Formula & Space group & Method & High-frequency dielectric constant ε∞ (r2SCAN) \\
\hline
SrCaBN₂H & Pnma, No. 62 & r2SCAN & 3.79 \\
B10O9N4 & P-62m & r2SCAN & 2.48 \\
La₂Pt₂O₅ & P4₂/m, No. 84 & r2SCAN & 6.58 \\
Rb₂ZnSiH₆ & R3̄m, No. 166 & r2SCAN & 2.69 \\